Simulation summary

optB86b-vdW predicts that CoRuNi2Si2 (space group Pmn2_1, No. 31) has a density of electronic states g(E) within roughly 0.4 eV on either side of the Fermi level of 0.835 states/eV per atom, a spin polarization near the Fermi level of -22.36 % and a largest local magnetic moment (spin contribution) of 0.719 Bohr magnetons. r2SCAN+rVV10 predicts that the (101) surface of Sr2La4Sn3O2 (space group I4/mmm) (4.8 Å film) has a specific surface energy of 0.82 J m-2. r2SCAN+rVV10 gives MoVS3Se (space group P3m1, No. 156) a density of electronic states g(E) within roughly 0.4 eV on either side of the Fermi level of 0.155 states/eV per atom, a spin polarization near the Fermi level of -46.53 % and a largest local magnetic moment (spin contribution) of 0.956 Bohr magnetons. HSE06 gives a slab cut parallel to the (001) plane of LiInF3 (slab thickness of about 13 Å, indexed in the ordered cell, In atoms nearest the surface replaced with Ga) a calculated bandgap of 0.00 eV. LDA gives Ba3Au8Sn3 (space group C2/m, No. 12) a density of electronic states g(E) within roughly 0.4 eV on either side of the Fermi level of 0.402 states/eV per atom. HSE06 gives a Sb_In center (11-fold site) in Pd2In3 (space group P-3m1, No. 164) (on 1 of 18 sublattice sites) (remark: doubtful: it includes the strain energy of another functional's geometry) a ΔE_sub of 0.37 eV. GW (G0W0@r2SCAN) gives a 2D slab of ordered GeSe0.5Te0.5 (space group Pmc2_1, No. 26) (number of layers: 1) a calculated bandgap of 1.59 eV. r2SCAN predicts that a neutral Hg_Na center in Na2HgBr4 (space group Cmmm, No. 65) (28-atom simulation cell) has a calculated max. energy gap near EF of 1.545 eV and a calculated HOMO-LUMO gap of 0.240 eV. r2SCAN+D3(BJ) predicts that ordered GaTe0.25Se0.5S0.25 (space group Pm, No. 6) has a mean NN distance of 2.428 Å, a lattice constant a of 6.540 Å, a b-axis lattice constant of 3.797 Å, a c lattice constant of 8.492 Å, an angle between the a and c axes of the conventional cell of 104.9 ° and an average bond length from Ga to its 4 closest atoms of 2.466 Å. PBEsol predicts that a neutral Ta vacancy in LiSr3TaO6 (space group R-3c) (44-atom cell) has a mean outward displacement of first-shell atoms from the defect site of 0.133 Å and a max. displacement of host atoms of 1.279 Å. PET-OMAD-S (machine-learned potential) gives Ca5PdAg4 (space group P4/mmm, No. 123) a formation energy from the elements of -0.36 eV/atom. HSE06 predicts that a slab cut parallel to the (100) plane of Ta4Rh5 (slab thickness ca. 8 Å, Miller indices {110} referred to the underlying cubic lattice) has a work function of 4.13 eV.